Computed values

With PBE+D3(BJ), we obtain for the (110) surface of Heusler LuCu2In (Fm-3m) (4.6 Å film) a density of states within about 0.2 eV of the Fermi level of 0.499 states/eV per atom.
Calculations on a (100)-oriented film of MoPt (~9 Å slab cut parallel to {0001} of the hexagonal parent structure, with Ni occupying the outermost Mo sites) with PBEsol yield a density of states within about 0.2 eV of the Fermi level of 1.178 states/eV per atom and a largest spin moment on one atom of 0.001 μB.
Calculations on the (110) surface of Ni2CuZn (Fm-3m) (4.0 Å film) with PBEsol (remark: doubtful) yield a density of states within about 0.2 eV of the Fermi level of 0.892 states/eV per atom.
Calculations on a (110)-oriented surface of tetragonal Ru₂GaAl (P4/mmm) (film 8.4 angstroms in thickness) with WC yield a density of states within about 0.2 eV of the Fermi level of 0.977 states/eV per atom.
With PBE, we obtain for a (001)-oriented surface of orthorhombic WGeSi (Cmcm) (film 9.3 angstroms in thickness) a density of states within about 0.2 eV of the Fermi level of 0.597 states/eV per atom.
With r²SCAN+SOC, we obtain for PtSn4-type IrSn₄ (remark: doubtful) a density of states within about 0.2 eV of the Fermi level of 0.415 states/eV per atom.
Calculations on a (001)-oriented film of WSi₂ (about 12 Å thick, with arsenic in place of the outermost silicon) with SCAN yield a density of states within about 0.2 eV of the Fermi level of 0.679 states/eV per atom.
With PBEsol, we obtain for a (112̄0)-oriented surface of hcp Ti (film 4.3 angstroms in thickness) a density of states within about 0.2 eV of the Fermi level of 1.863 states/eV per atom.